Simulation summary

Q: What does r2SCAN+rVV10 give for the (0 0 1) facet of NiSn (#62) (8.7 Å thick)?
A: The work function is 4.4 eV.